{"formula": "GaCoIrSc (1 1 0) surface", "sg": "F-43m, #216", "case": "8.6 Å thin film", "xc": "DFT-PBEsol", "theoretical energy gap [eV]": 0.00}
{"formula": "InAl5P5Sb", "sg": "Cm", "case": "neutral P vacancy (site 3 of 5), 36-atom cell", "xc": "DFT-HSE06", "remark": "doubtful: the run may have ended in a false, metastable or unconverged electronic or spin state", "theoretical HOMO-LUMO gap [eV]": 0.000}
{"formula": "Ni4Rh", "sg": "I4/m, #87", "xc": "DFT-HSE06", "remark": "doubtful: it includes the strain energy of another functional's geometry", "ΔEf [eV per atom]": -0.09}
{"formula": "Sn2ZnBeAs4 (1 0 0) surface", "sg": "I-42m, #121", "case": "5.8 Å thin film", "xc": "DFT-PBEsol", "specific surface energy [J/m^2]": 0.79}
{"formula": "In2Ni6C", "sg": "Fm-3m, #225", "case": "neutral vacant carbon site, 36-atom cell, chemical potentials of the pure elements", "xc": "DFT-PBEsol", "formation enthalpy [eV]": 0.52}
{"formula": "Sn2AuLa5", "sg": "Pbam, #55", "case": "germanium substitutional on tin, 1 in every 8 substituted", "xc": "DFT-PBEsol", "mean density of states in a window of roughly ±0.4 eV centred on EF [states/eV per atom]": 1.026}
{"formula": "GaY", "sg": "Cmcm, #63", "xc": "DFT-HSE06", "theoretical energy gap [eV]": 0.00}
{"formula": "ZnMg2O3 (1 0 0) surface", "sg": "P4/nmm, #129", "case": "9.0 Å thin film", "xc": "DFT-HSE06", "specific surface energy [J/m^2]": 2.10}